Simulation summary

| formula | symmetry | system | functional | remark | result |
|---|---|---|---|---|---|
| monoclinic Au4Pd2Ti | C2/m | - | mBEEF | - | calculated electronic band gap 0.00 eV |
| rhombohedral GaPtSc4Zn2 | R-3m | neutral Zn_Sc (8-fold site), 32-atom cell, μi = μi(pure element) | DFT (PBEsol) | - | formation energy E_f 1.11 eV |
| monoclinic PtS4Sn | C2/m | - | r²SCAN+rVV10 | - | absorption edge at α = 10 μm⁻¹ 1.885 eV; reflectance (589 nm) 38.54 %; n at 589 nm 4.020; extinction coefficient k at 589 nm 0.982; n at 193 nm 2.266; extinction coefficient k at 193 nm 1.645 |
| monoclinic ordered CdS0.6Se0.4 | C2 | In_Cd (site 1 of 3), 1 out of 15 | MS1 | doubtful: it includes the strain energy of another functional's geometry | substitutional energy 0.90 eV |
| monoclinic Fe4Mn3 | C2/m | - | TM | - | DOS within ~0.2 eV of EF 1.140 states/eV per atom; spin polarization ratio near the Fermi energy 53.72 %; highest spin magnetic moment among all atomic sites 2.061 Bohr magnetons |
| tetragonal BeCd2HgTe4 | I-42m | - | r2SCAN meta-GGA | - | V/N 31.6 Å^3/atom |
| tetragonal ordered Zr0.25Ti0.75PtPd2 | I4/mmm | - | PET-OMAD-S (machine-learned potential) | - | transverse wave speed cT in a polycrystalline solid 2.741 km s⁻¹; Debye temperature (elastic) 370.4 K |
| AgVO3 | Im-3 | - | HSE06 hybrid DFT | doubtful: the average over energy may be far from the value at the Fermi level itself, and can even change the other way | DOS within ~0.4 eV of EF 0.122 states/eV per atom |
| K2HTiF7 | P21/m | Bi substituting for Ti, 1 in 4 | DFT (PBEsol) | - | substitutional energy 7.57 eV |
| orthorhombic B2Fe4MnP | Fmmm | Re_Mn, 1 out of 4 | r2SCAN meta-GGA | doubtful | substitutional energy 1.36 eV |
| monoclinic O3PbTi | C2/m | (010) surface plane, 7.6 Å thin film | SOGGA | - | E_vac − E_CBM 2.54 eV |
| trigonal H6Mg2Sr | P-31m | (11-20) surface plane, 10.2 Å thin film | DFT (PBEsol) | doubtful: the cells may differ in a second way, such as a distortion that only some of them made, so their differences needn't come from the stated change | valence band maximum below the vacuum level 5.31 eV |